Computed values

According to r2SCAN+rVV10, rock-salt KF(100) grown on cubic ZnS(100) has an ideal work of separation of 0.615 J/m^2, a shortest nearest-neighbor distance across the interface of 2.05 Å and an interface dipole barrier of -2.28 eV.

According to r2SCAN+rVV10 with HSE06 band edges, trigonal SrSb₂O₆(101̄1) on rhombohedral MgB₉N(101̄1) has a hole barrier from SrSb₂O₆ into MgB₉N of -3.00 eV and an electron barrier from MgB₉N into SrSb₂O₆ of -0.502 eV.

According to r2SCAN+rVV10, a Ta(110)/Sn-ended Ti₂SnC(0001) stack has an ideal work of separation of 3.76 J/m^2, an effective work of adhesion min(W_sep, 2γ_metal) of 3.76 J/m^2, a wetting angle θ of 71.7 deg and an interfacial separation of 2.36 Å.

According to r2SCAN+rVV10 with HSE06 band edges, orthorhombic InS(100) on cubic SrN₂O₆(110) has a hole barrier from InS into SrN₂O₆ of 2.90 eV and an electron barrier from SrN₂O₆ into InS of -0.997 eV.

According to r2SCAN+rVV10, fcc Au(111) grown on cubic CuI(111)A, fit 3 has a shortest nearest-neighbor distance across the interface of 2.61 Å and an interface dipole barrier of 0.585 eV.

At the r2SCAN+rVV10 with HSE06 band edges level, Mo0.25W0.75Se2 on MoSSe (remark: this method failed a lab check: barrier for holes) shows a hole barrier from MoSSe into Mo₀.₂₅W₀.₇₅Se₂ of -0.254 eV.

At the r2SCAN+rVV10 with HSE06 band edges level, P63/mmc BN(0001) on P63mc AlN(10-10) shows a hole barrier from BN into AlN of 0.447 eV and an electron barrier from AlN into BN of 0.319 eV.

At the r2SCAN+rVV10 with HSE06 band edges level, wolframite NiWO₄(010) on monoclinic ZnWO₄(010) shows a hole barrier from NiWO₄ into ZnWO₄ of 0.818 eV and an electron barrier from ZnWO₄ into NiWO₄ of 0.357 eV.

According to r²SCAN, coesite (silicon dioxide) has a calculated electronic band gap of 6.53 eV. As measured, SiO2 (phase not stated) has a band gap of 9.0 eV (300 K).

At the r2SCAN+rVV10 level, anti-ThCr2Si2-type Gd₂BiO₂(103) grown on rock-salt MgO(100) shows a shortest nearest-neighbor distance across the interface of 2.05 Å and an interface dipole barrier of 0.911 eV.

At the r²SCAN level, Au on top of InGaAs₂(001) shows an interfacial energy per unit area (γ_int) of 0.350 J/m^2.

At the r2SCAN+rVV10 level, Fm-3m NbC(100) on P-3m1 PtSe2(0001) shows an ideal work of separation of 0.959 J/m^2, a shortest nearest-neighbor distance across the interface of 2.79 Å and a contact potential difference Φ(NbC) − Φ(PtSe₂) of -1.23 eV.

According to r2SCAN+rVV10 with HSE06 band edges, trigonal MgI₂(0001) on tetragonal ZrO₂(001), fit 3 has a hole barrier from MgI₂ into ZrO₂ of 1.83 eV and an electron barrier from ZrO₂ into MgI₂ of 0.272 eV.

According to r2SCAN+rVV10, cubic ScS(100) grown on cubic ZnS(110) (remark: this method failed a lab check: work of separation) has an ideal work of separation of 0.748 J/m^2.

According to r2SCAN+rVV10 with HSE06 band edges, the rock-salt LaBi(100)/cubic CdF₂(111) interface (remark: this method failed a lab check: a barrier's change between two metals on one substrate) has an electron Schottky barrier of 0.273 eV and a hole Schottky barrier of 4.95 eV.

At the r2SCAN+rVV10 level, antifluorite Mg₂Si(111) grown on monoclinic NiPS₃(001) shows an ideal work of separation of 0.527 J/m^2, a shortest nearest-neighbor distance across the interface of 2.59 Å and an interface dipole barrier of -1.59 eV.

According to r2SCAN+rVV10, rutile RuO₂(101) grown on orthorhombic NiGe(011) has an ideal work of separation of 1.56 J/m^2, a shortest nearest-neighbor distance across the interface of 1.81 Å and a contact potential difference Φ(RuO₂) − Φ(NiGe) of 0.556 eV.

At the r2SCAN+rVV10 level, Fm-3m TiN(100) on Fm-3m SrO(100) (remark: this method failed a lab check: work of separation) shows an ideal work of separation of 0.752 J/m^2.

According to HSE06 + spin-orbit coupling, the GaAs/AlP heterojunction grown on GaAs(001) has an electron barrier from GaAs into AlP of -0.337 eV, a hole barrier from GaAs into AlP of 0.919 eV, a calculated band gap Eg of GaAs of 1.30 eV and a calculated band gap Eg of AlP of 1.89 eV.

At the r2SCAN+U level, Ba₂CuO₃ (Immm, orthorhombic) shows a largest atomic magnetic moment of 0.50 μB and a magnetization of 0.00 T.

At the G0W0@r2SCAN (with r2SCAN's spin-orbit coupling added) level, BeGa2SiAs4 (I-4) shows a calculated direct QP gap (G₀W₀+SOC) of 1.95 eV and a calculated Eg,dir − Eg (G0W0+SOC) of 0.14 eV.

According to r2SCAN+rVV10, fcc Au(100) grown on tetragonal InGaP₂(001) [zincblende (100)], fit 4 (remark: this method failed a lab check: work of separation) has an ideal work of separation of 1.42 J/m^2.

At the r2SCAN+rVV10 level, rhombohedral AlF₃(0001) grown on rhombohedral CaCO₃(101̄4) shows an ideal work of separation of 1.30 J/m^2, a shortest nearest-neighbor distance across the interface of 1.81 Å and an interface dipole barrier of 3.23 eV.

At the r2SCAN+rVV10 level, hexagonal ZnO(101̄0) grown on wurtz-stannite Cu₂HgSiS₄(110) shows an ideal work of separation of 0.706 J/m^2, a shortest nearest-neighbor distance across the interface of 1.99 Å and an interface dipole barrier of 0.0592 eV.